Computed values

According to rev-vdW-DF2 with spin-orbit coupling, monolayer SnS2 on a polar monolayer of CuGaP2Se6 (√3×√3 on 1×1 cells, rotated by 30°, the polar layer strained to fit, as the polar layer's dipole switches from away from SnS2 to toward it) (remark: not checked against measurements) has a VBO change (SnS2 edge minus polar-layer edge) of -0.222 eV, a variation of the conduction band offset (CBO), taken as SnS2 minus the polar layer of -0.201 eV and a change in the site-averaged electrostatic potential difference (SnS2 minus polar layer) of 0.222 V. According to TASK, Cu on Si's site near the interface of pseudomorphic Si0.75Ge0.25 on Si(001) (2.0 Å from interface 1 into the Si, bonded to 4 Si atoms) (remark: one site in one model; one charge is only metastable) has a thermodynamic charge-state transition energy (+1/0) from the valence band top of Si0.75Ge0.25 of -0.17 eV and a thermodynamic charge-state transition energy (-2/-3) from the valence band top of Si0.75Ge0.25 of 0.97 eV. According to r2SCAN+rVV10, the reaction Mg-O-H* + SiMe3(NMe2) → Mg-O-SiMe3* + HNMe2 (next cycle's ligand exchange; following O-H* + MgCp2 → O-Mg(C5H5)* + CpH and then O-Mg(C5H5)* + H2O → O-Mg(OH)* + CpH; the grafted Mg is bonded to two O and one OH of the surface) on SiO2(101) (α-cristobalite, 4.9 single silanols/nm²) (A_cell = 1.63 nm²) (remark: this method missed its lab check on barriers; a higher saddle may lie on the way; other bonds change too; the reference surface relaxed to a lower form; the saddle covers only part of the step; the starting fragment isn't quite the equation's) has a reverse energy barrier from the product state before desorption of 1.22 eV and a maximum rise in energy from any state to a later one on the full reaction and desorption profile of 0.98 eV. At the r2SCAN+rVV10 level, an N atom (in C16H41HfN4; bonded to 2 C and Hf; one of 3 alike) of reacted Hf(NEt2)4 (turned into C16H41HfN4 (with H from the slab, on O)) on hydroxylated monoclinic HfO2(-111), with 2.3 terminal OH and 2.3 bridging OH per nm² (coverage 0.57 per nm²) (remark: other products may be lower) shows an internuclear distance of the nitrogen-carbon bond of 1.45 Å, an internuclear distance of the nitrogen-hafnium bond of 2.09 Å and a perpendicular height above the outermost heavy atom of the adsorbate-free substrate of 1.6 Å. According to PBEsol ΔSCF on r2SCAN+rVV10 geometries, an N atom (in C4H12N2Sb; bonded to 2 C and Sb; accepting an H bond from O; one of 2 alike) of the adsorbed product of the step O-H* + Sb(NMe2)3 → O-Sb(NMe2)2* + HNMe2 on hydroxyl-covered (0001) face of alpha-Al2O3 bearing 15.3 bridged OH groups per square nanometre (adsorbed at an areal density of 0.73/nm²) (remark: not checked against measurements; the product may have lower forms; less sure, as electrons probably drifted into a level that the hole pulls down) has a core-level N 1s binding-energy shift (relative to N bonded to 2 C and Sb in gaseous Sb(NMe2)3) of -0.75 eV. At the PBEsol (partly with r2SCAN force constants) + T-matrix and Boltzmann transport level, S replacing Sb in AlSb (aluminum antimonide) (net charge +1 per defect, number density 1 x 10^20/cm^3, scattering by free charge carriers excluded) (remark: the same calculation in r2SCAN missed its lab check on dopants that give free carriers; the defect's scattering is probably a little low) shows a lattice thermal conductivity suppression (1 − κ_L/κ_L,0) at 300 K of 37 % and an excess thermal resistivity at 300 K of 14 m K/kW. At the harmonic transition-state theory on RPBE//rev-vdW-DF2 level, SiH2N(CH3)2* → SiHN(CH3)2* + H* on the Mo/Si-terminated (110) surface of tetragonal MoSi2 shows a log10 of the rate constant of the forward reaction in s⁻¹ at 200 °C of 12.5, a log10 of the rate constant of the forward reaction in s⁻¹ at 300 °C of 12.8, a log10 of the rate constant of the forward reaction in s⁻¹ at 400 °C of 13.0 and a log10 k_b (s⁻¹ per site, unit coverages) at 300 °C of 12.3. At the RPBE//rev-vdW-DF2 level, the reaction Hf(N(CH3)2)(Cp)* → Hf(Cp)* + N(CH3)2* on Hf/N-terminated HfN(100) (remark: this method puts whole depositions too far uphill) shows a ΔE_r (each adsorbed species calculated separately) of 0.46 eV. At the DFT-r2SCAN level, Ge migration by the interstitial mechanism in Ta4N5 [I4/m] shows a Bader charge of Ge in the lowest-energy configuration of 1.92 e, a μ(Ge) in the lowest-energy state of 0 Bohr magnetons, a relaxation volume Ω_rel of the lowest-energy state of 7.1 Å^3 and a d_min(Ge-N) in the lowest-energy configuration of 2.04 Å. According to r2SCAN+rVV10, NF3 adsorbed on hydroxylated β-Ga2O3(010), with 5.8 terminal OH and 5.8 bridging OH per nm² (coverage 0.73 per nm², intact) (remark: at best metastable, as a reacted form is lower in r2SCAN+rVV10) has a slab deformation energy of 0.04 eV, an adsorbate deformation energy of 0.01 eV, an interaction energy (E_int) of the distorted fragments, adsorbate and surface of -0.42 eV, an E_ads,nl (nonlocal dispersion part of the adsorption energy) of -0.21 eV, a ZPE change on adsorption of 0.02 eV and a highest normal-mode wavenumber of the adsorbate in the harmonic approximation of 1053 cm-1. At the r2SCAN on HSE06 geometries level, an Y vacancy defect neighboring N replacing O in cubic yttrium oxide (charge -1, spin 1/2, on the Y site with 6 O at a mean 2.28 Å, about C1 symmetry, nucleus: N with 1 O at 1.38 Å and 2 Y at 2.41 to 2.55 Å, part of the defect and with the most spin) (remark: this charge is never the stable one; in a test radical the isotropic part was over 25% off the all-electron value) shows an isotropic ¹⁴N hfcc of 51.7 MHz and a ¹⁴N anisotropic hyperfine constant b (A∥ = a + 2b) of 35.8 MHz. According to rev-vdW-DF2, solid Al(C9H16NO2)3 (C9H16NO2 has SMILES CCOCCN=C(C)C=C(C)[O-]) (molecular solid, P21/c, 4 f.u. per primitive cell, assumed isostructural with the gallium analogue) (remark: this method missed its lab check on differences between like compounds; this functional's sublimation energies depend on the pseudopotentials) has a magnitude of the static lattice energy (vibrations neglected) of 170.2 kJ mol⁻¹, an enthalpy of sublimation at 298 K, estimated as the static sublimation energy minus 2RT of 165.3 kJ mol⁻¹, an E_coh (relative to isolated molecules at the in-crystal geometry) of 185.9 kJ mol⁻¹ and a negative of the monomer deformation energy in the crystal (−E_def) of -15.7 kJ mol⁻¹. According to DFT-r2SCAN, tetragonal NbAl3 (niobium trialuminide) [I4/mmm] (D0₂₂ type, tensile loading along [100] superimposed on 2 GPa hydrostatic tension held fixed, remaining stresses relaxed, stress and strain referred to the hydrostatically stretched state) (remark: past the first instability in r2SCAN) has a strain enthalpy at 15% tensile strain of 199.9 meV/atom, a strain enthalpy at 15.7% tensile strain of 215.8 meV/atom, a strain enthalpy at 16.2% tensile strain of 227.9 meV/atom, a strain enthalpy at 16.9% tensile strain of 241.7 meV/atom and a strain enthalpy at 17.5% tensile strain of 254.2 meV/atom. According to DFT-r2SCAN, a Si dangling bond (backed by two O and one Si) near the interface of SiO2 on Si(001) (model 2) (0.9 Å into the amorphous SiO2 from interface 1, total charge 0, reaction: Si-Cl + H2O → Si-OH + HCl) (remark: one path at one site in one model; only H's modes are counted, with one too many at the saddle; not checked against measurements) has a ΔZPE of the forward barrier for H of -0.044 eV, a ZPE correction to the forward barrier (D) of -0.031 eV, a zero-point shift of the backward barrier, protium of 0.059 eV, a ZPE correction to the reverse activation energy (D) of 0.042 eV, a ZPE correction to ΔE_rxn with ordinary hydrogen (protium) of -0.103 eV and a difference in zero-point energy between products and reactants, with deuterium of -0.073 eV. At the DFT-HSE06 level, a H interstitial defect neighboring F replacing O in quartz-type germanium dioxide (charge +1, spin 1/2, about C1 symmetry, nucleus: O with 2 Ge at 1.74 to 1.76 Å, 3.24 Å from the atom with the most spin) (remark: this charge is never the stable one) shows a ¹⁷O A-tensor eigenvalue of smallest magnitude of -8.75 MHz, an oxygen-17 hyperfine interaction tensor eigenvalue with the middle absolute value of -8.94 MHz, a ¹⁷O HFC principal value A_ii (greatest in magnitude) of -15.3 MHz and a core-polarization contribution to the ¹⁷O isotropic hyperfine coupling constant of 1.34 MHz. At the LAK on r2SCAN geometries level, a Zn atom (bonded to 5 O; 3.75 Å from the defect) at an O vacancy with one H 4.1 Å away (charge -1; as H on metal; the missing O was bonded to 1 In and 3 Zn; the metals nearest to the vacant site are In at 1.4 Å, Zn at 1.8 Å, Zn at 2.1 Å, Zn at 2.7 Å and Zn at 3.3 Å) in amorphous indium zinc oxide with an atomic In:Zn ratio of 1:3 (remark: such values missed their lab check; a learned potential made the glass; it may ionize in a larger cell; metals trap two of the electrons, and in HSE06 such forms are almost never as stable as charge +1) shows a ⁶⁷Zn C_Q of -12.3 MHz. According to RPBE//rev-vdW-DF2, the reaction Si(CH3)3(OCH(CH2N(CH3)2)(CH3))* → Si(CH3)2(OCH(CH2N(CH3)2)(CH3))* + CH3* on Cu(111) (remark: not checked against measurements) has a ΔE_r (each adsorbed species calculated separately) of 1.19 eV. At the r2SCAN+rVV10 level, Hf0.5Zr0.5O2:Ba (Pca2₁, 3.12% cation-site substitution, 1.56% of O sites vacant for charge balance) ((111) film, biaxial strain ε = +1%, one quasi-random cation arrangement in a Zr16Hf15BaO63 cell) shows an average polar distortion amplitude per anion, measured from the fluorite positions of 0.280 Å. At the LAK ΔSCF on r2SCAN geometries level, a Ga atom (neighbours O at 1.80, 1.82, 1.90 and 1.92 Å; nearest metal In at 3.00 Å) in amorphous In-Ga-Zn oxide (In:Ga:Zn = 2:3:1) (defect-free, quenched sample 3) (remark: not checked against measurements; a learned potential made the glass) shows a Ga 2p XPS binding energy shift vs. the mean over Ga atoms in the defect-free film of 0.02 eV. At the DFT-PBEsol level, the band of the torsion of CH3 bonded to N (mixed with the skeletal bend at Hf bonded to Ge and three N; Hf-N stretch of N bonded to two C and Hf; 5 modes per cell) at the reacting site after the step Ge-H* + Hf(NMe2)4 → Ge-Hf(NMe2)3* + HNMe2 on Ge(111), with one H on each top Ge atom (1.2 nm² cell) (remark: not checked against measurements; the product may have lower forms) shows an IR intensity per cell from the dynamic dipole normal to the surface of 9.3 km/mol. According to rev-vdW-DF2, an interstitial F atom beneath the IrSi(011) surface with Si termination (lattice axes b < a < c, F coverage 5.1 nm⁻² (4 atoms per cell), most weakly bound adatom in its most stable site up to 2.15 Å deep, other adatoms remaining on the surface) (remark: a host atom moved far off its site) has a F local vibrational mode (LVM) frequency, lowest of three, host frozen of 134 cm-1, a F vibrational frequency (second highest of three modes, frozen lattice) of 198 cm-1 and a vibrational wavenumber of F in the frozen host (highest of its three modes) of 366 cm-1. According to DFT-HSE06, F on N's site next to P on N's site in wurtzite GaN [P63mc] (charge +1, spin 1/2, about C1 symmetry, nucleus: Ga with 4 N at 1.93 to 1.95 Å, 5.17 Å from the atom with the most spin) (remark: this charge is never the stable one; the isotropic part lacks core polarization) has an isotropic hyperfine parameter a(⁶⁹Ga) of 45.6 MHz and a dipolar hyperfine coupling T(⁶⁹Ga) (A∥ = A_iso + 2T) of 2.96 MHz. According to LAK on r2SCAN geometries, an O atom (bonded to 1 In, 1 Ga and 1 Zn at 1.82 to 2.09 Å) (the lower in coupling of 2 such) in amorphous In-Ga-Zn-O (In:Ga:Zn = 3:1:1) (non-defective cell, melt-quench realization 8) (remark: such values missed their lab check; a learned potential made the glass) has a NQCC C_Q for ¹⁷O of -3.52 MHz. At the level of a mean-field microkinetic model on optB88-vdW//rev-vdW-DF2 (worse than guessing on published processes), thermal ALD cycle IrH(CO)4/purge/O2/purge/NH3/purge for Ir growth on Ir(111) (doses: 10 Pa for 2 s then 100 Pa for 10 s then 100 Pa for 10 s, with 5 s purges) (remark: this model missed its lab check; the model has no sink for the precursor's carbon, so any that stays limits growth; no sign that the precursor is stable) shows an upper temperature limit of the ALD window (scanned from 50 to 400 °C) of 50 °C.